Compound  Space group  Method  Result
barium titanium oxide (BaTi$_{6}$O$_{12}$)  No. 2  r²SCAN+U  volume per atom 12.2 Å³/atom
lithium thallium cobalt chloride (LiTl$_{3}$Co$_{2}$Cl$_{8}$)  No. 164  r²SCAN+U+rVV10  largest magnetic moment from the spin density integrated over an atomic sphere 2.56 μ_B
barium ditelluride  No. 15  r²SCAN+rVV10 shifted to the HSE06 gap  RI at 589 nm (vibration direction 3° from a) 1.85; index of refraction along b at a wavelength of 589 nm 1.80; refractive index n for 589 nm light polarised almost normal to the a–b plane 2.39
lithium cobalt iron oxide (Li$_{3}$CoFeO$_{5}$)  No. 12  r²SCAN+U  E$_{form}$ -1.78 eV/atom
Ce3Pt4  R-3  r2SCAN meta-GGA  electronic density of states N(E$_{F}$) with SO coupling 1.21 per eV per atom
rubidium protactinium nitride (RbPaN$_{2}$)  No. 166  r2SCAN meta-GGA  CBM effective mass 1.60 m_e
Co$_{2}$P$_{2}$O$_{7}$·2H$_{2}$O  No. 14  r²SCAN+U shifted to the HSE06 gap  RI at 589 nm (vibration direction 48° from a) 1.66; index of refraction along b at a wavelength of 589 nm 1.67; refractive index n for 589 nm light polarised at 11° to the c axis 1.67
FeLiGe$_{2}$O$_{6}$  No. 15  r²SCAN+U  E$_{form}$ -1.93 eV/atom
Au-In-Sn compound Au$_{5}$In$_{2}$Sn$_{2}$  No. 12  r2SCAN meta-GGA  elastic stiffness C46 8.5 GPa
magnesium zinc iron oxide (Mg$_{14}$ZnFeO$_{16}$)  No. 123  r²SCAN+U  E$_{hull}$ 10 meV atom⁻¹; crystallographic density D$_{x}$ 3.97 g/cm3
Sc-Ir-Sn compound Sc$_{5}$Ir$_{6}$Sn  No. 71  r2SCAN meta-GGA  average QTAIM atomic volume of Sc 9.4 Å^3; average QTAIM atomic volume of Ir 22.8 Å^3; average QTAIM atomic volume of Sn 15.5 Å^3
zinc phosphide (Zn$_{6}$P$_{5}$)  No. 167  HSE06 hybrid DFT  calculated bandgap 0.00 eV